DFT results

At the HSE06 hybrid DFT level, CdPb4STe4 (#160) (remark: without LO-TO splitting) shows a highest-frequency Γ mode without LO–TO splitting of 191 cm⁻¹.

According to DFT (PBEsol), CoIrNbRu (#47) (at 3 GPa) (remark: without LO-TO splitting) has a highest-frequency Γ mode without LO–TO splitting of 218 cm⁻¹.

At the DFT (PBEsol) level, Ag2K (#74) (with the lattice vectors of KIn2) (remark: without LO-TO splitting) shows a highest-frequency Γ mode without LO–TO splitting of 109 cm⁻¹.

At the DFT (PBEsol) level, AlAsIn3N2P (#1) (uniaxially strained by -1% along [001]) (remark: without LO-TO splitting) shows a highest-frequency Γ mode without LO–TO splitting of 652 cm⁻¹.

At the r2SCAN meta-GGA level, BaBiCa2P (#99) (remark: without LO-TO splitting) shows a highest-frequency Γ mode without LO–TO splitting of 316 cm⁻¹.

According to PET-OMat-S (machine-learned potential), AlLaMgPd2 (#119) (remark: without LO-TO splitting) has a highest-frequency Γ mode without LO–TO splitting of 292 cm⁻¹.

According to HSE06+D3, Al2S2ClBr (Cm) (remark: without LO-TO splitting) has a highest-frequency Γ mode without LO–TO splitting of 572 cm⁻¹.

According to HSE06 hybrid DFT, Pb3Sn3SeS5 (Cm) (+1.5% biaxial strain in the (100) plane, other dimensions held) (remark: without LO-TO splitting) has a highest-frequency Γ mode without LO–TO splitting of 238 cm⁻¹.

According to r2SCAN meta-GGA, Pd4Se (P-421c) (-1% biaxial strain in the (001) plane) (remark: without LO-TO splitting) has a highest-frequency Γ mode without LO–TO splitting of 223 cm⁻¹.

At the r2SCAN meta-GGA level, AsF6Tl (#166) (remark: without LO-TO splitting) shows a highest-frequency Γ mode without LO–TO splitting of 666 cm⁻¹.

At the r2SCAN meta-GGA level, HfO8Sn3 (#115) (uniaxially strained by -1.5% along [001]) (remark: without LO-TO splitting) shows a highest-frequency Γ mode without LO–TO splitting of 754 cm⁻¹.

According to PET-OMat-S (machine-learned potential), Cs3S4Ta (#217) (with the lattice vectors of Tl3TaS4) (remark: without LO-TO splitting) has a highest-frequency Γ mode without LO–TO splitting of 418 cm⁻¹.

According to CHGNet 0.3.0 (machine-learned potential), Pb3Se4Sn (#166) (ε_biax = -2% in the (0001) plane) (remark: without LO-TO splitting) has a highest-frequency Γ mode without LO–TO splitting of 110 cm⁻¹.

At the r2SCAN meta-GGA level, Cs2OsO2F4 (C2/m) (-2.4% uniaxial strain along [001]) (remark: without LO-TO splitting) shows a highest-frequency Γ mode without LO–TO splitting of 949 cm⁻¹.

At the BEEF-vdW level, AsBiSe (#12) (remark: without LO-TO splitting) shows a highest-frequency Γ mode without LO–TO splitting of 214 cm⁻¹.

According to PET-OMat-S (machine-learned potential), Hg5Se7Zn2 (#119) (remark: without LO-TO splitting) has a highest-frequency Γ mode without LO–TO splitting of 192 cm⁻¹.

According to HSE06 hybrid DFT, MgNb2Ni3 (#123) (with the lattice vectors of MgNb2Ir3) (remark: without LO-TO splitting) has a highest-frequency Γ mode without LO–TO splitting of 199 cm⁻¹.

According to optPBE-vdW, CdZn3Se3Te (P3m1) (-0.75% uniaxial strain along [11-20]) (remark: without LO-TO splitting) has a highest-frequency Γ mode without LO–TO splitting of 212 cm⁻¹.

According to SevenNet-0+D3(BJ) (machine-learned potential), SnSiO4 (C2221) (remark: without LO-TO splitting) has a highest-frequency Γ mode without LO–TO splitting of 990 cm⁻¹.

According to r2SCAN meta-GGA, BeCd3STe3 (#160) (remark: without LO-TO splitting) has a highest-frequency Γ mode without LO–TO splitting of 460 cm⁻¹.

At the HISS level, La2TiNbGe2 (P-4m2) (remark: without LO-TO splitting) shows a highest-frequency Γ mode without LO–TO splitting of 274 cm⁻¹.

According to DFT-LDA, BrH4ILi2O2 (#25) (uniaxially strained by +1% along [001]) (remark: without LO-TO splitting) has a highest-frequency Γ mode without LO–TO splitting of 3317 cm⁻¹.

At the r2SCAN meta-GGA level, HfN6Y4Zr (#12) (remark: without LO-TO splitting) shows a highest-frequency Γ mode without LO–TO splitting of 575 cm⁻¹.

According to rVV10, AsClSe (#12) (at 2 GPa) (remark: without LO-TO splitting) has a highest-frequency Γ mode without LO–TO splitting of 263 cm⁻¹.